## KAgBi2O4 (#2)
r2SCAN meta-GGA results
net spin moment: 0.00 μB/atom

## BiMn3F12 (#148)
DFT (PBE) results
net spin moment: 0.75 μB/atom

## Ca5Pt9B2 (#166)
DFT (PBE) results
net spin moment: 0.00 μB/atom

## Cr3GeO6 (R-3)
r²SCAN+U results
net spin moment: 0.00 μB/atom

## Ti4TaP5 (#166)
r2SCAN meta-GGA results
net spin moment: 0.00 μB/atom

## Ba2CoTaSe6 (#164)
r²SCAN+rVV10 results
net spin moment: 0.00 μB/atom

## Gd2GeWO8 (#82)
r2SCAN meta-GGA results
net spin moment: 0.00 μB/atom

## RbTlBr3 (#2)
r²SCAN+rVV10 results
net spin moment: 0.00 μB/atom

## SrRu2O6 (R32)
r2SCAN meta-GGA results
net spin moment: 0.00 μB/atom

## Cs2AgAuCl6 (#139)
DFT (PBE) results
net spin moment: 0.00 μB/atom

## NaUO2Br2 (#38)
r²SCAN+U results
net spin moment: 0.00 μB/atom

## ThIr2As2 (#129)
r2SCAN meta-GGA results
remark: the magnetic order is undecided
net spin moment: 0.00 μB/atom

## LaNiGeH (#9)
DFT (PBE) results
net spin moment: 0.00 μB/atom

## Cr2Ta4O13 (#12)
r²SCAN+U results
net spin moment: 0.00 μB/atom

## Mn2O3(TeO3) (#157)
DFT (PBE) results
net spin moment: 0.00 μB/atom

## MgCd2In2 (#139)
r2SCAN meta-GGA results
net spin moment: 0.00 μB/atom

## KCuCoS2 (#119)
r2SCAN meta-GGA results
net spin moment: 0.00 μB/atom

## Bi2NiMnO6 (#146)
r²SCAN+U results
net spin moment: 0.50 μB/atom
measured: Bi2NiMnO6 (C2): saturation moment per atom 0.4 μB (bulk)

## KNi2S2 (I4/mmm)
DFT (PBE) results
net spin moment: 0.00 μB/atom

## Li2BaPb (Pmmn)
r2SCAN meta-GGA results
net spin moment: 0.00 μB/atom

## La2CoNiI (P-6m2)
r2SCAN meta-GGA results
remark: the magnetic order is undecided
net spin moment: 0.00 μB/atom

## MgHf2O5 (Cmcm)
DFT (PBE) results
net spin moment: 0.00 μB/atom

## KH4F5 (#88)
r²SCAN+rVV10 results
net spin moment: 0.00 μB/atom

## NbNi2Be (#166)
r2SCAN meta-GGA results
net spin moment: 0.00 μB/atom

## Ba3Sm4O9 (#146)
r2SCAN meta-GGA results
remark: 4f moments left out
net spin moment: 0.00 μB/atom

## Sr4HfN4 (#2)
DFT (PBE) results
net spin moment: 0.00 μB/atom

## NaCrPO4 (#2)
r²SCAN+U+rVV10 results
net spin moment: 0.00 μB/atom

## YNbO4 (I41/amd)
r2SCAN meta-GGA results
net spin moment: 0.00 μB/atom

## Ba2ZrO3F2 (#129)
r2SCAN meta-GGA results
net spin moment: 0.00 μB/atom

## Li2CaTiO4 (#7)
r²SCAN+U results
net spin moment: 0.00 μB/atom

## RbGdSe2 (#166)
DFT (PBE) results
net spin moment: 0.00 μB/atom

## KBe2(BO3)F2 (#155)
r2SCAN meta-GGA results
net spin moment: 0.00 μB/atom